Within DFT-r2SCAN, HfSc$_{2}$Zr (space group R3m, #160) is found to have a plasma energy ħω_p of 2.89 eV, a Fermi-surface rms average of v$_{F}$ of 2.56 ×10⁵ m/s, an electrical resistivity times electron MFP of 16.2 ×10⁻¹⁶ Ω m², a plasma frequency along the direction where it is lowest of 1.45 eV, a plasma frequency along the direction where it is highest of 3.39 eV and a ρλ product along the best axis of 11.7 ×10⁻¹⁶ Ω m².

Within DFT-r2SCAN, Au$_{4}$Ba$_{2}$In$_{3}$Mg (space group P$\bar{4}$m2, #115) is found to have a closest Au–In contact distance of 2.76 Å, a closest Mg–Au contact distance of 2.79 Å and a closest Ba–Au contact distance of 3.58 Å.

Within DFT-r2SCAN, Eu (space group Cmme, #67) is found to have a lightness (L*) of 81, an a* of -3, a b* of 7 and a C*$_{ab}$ of 7.

C$_{8}$H$_{6}$ClNO (space group P2$_{1}$/c, #14) was studied in DFT-r2SCAN, where its non-SOC r2SCAN band gap equals 3.44 eV.

La$_{3}$Rb$_{3}$Se$_{8}$Zr (space group R$\bar{3}$m, #166) was studied in r2SCAN+rVV10 shifted to the HSE06 gap, where its calculated onset–gap separation (E$_{onset}$ − E$_{gap}$) equals 0.27 eV, its direct absorption edge (α = 10 μm⁻¹) equals 2.99 eV, its 589 nm absorption coefficient due to k-conserving transitions equals 0.00 per μm and its ideal solar cell efficiency for a 0.5 μm thick absorber with direct absorption only equals 8.8 %.

Ni$_{4}$Sn$_{13}$Yb$_{7}$ (space group P4/m, #83) was studied in DFT-r2SCAN, where its mean net atomic charge of Yb from Bader analysis equals 1.35 e, its mean net atomic charge of Ni from Bader analysis equals -0.62 e and its mean net atomic charge of Sn from Bader analysis equals -0.54 e.

Within DFT-r2SCAN, stannite Cu2HgGeS4 (space group I-42m) is found to have a bulk modulus of 77 GPa.

Within r2SCAN+U+rVV10, CsI$_{6}$SrTi (space group P1, #1) is found to have a titanium site moment of 0.97 μB.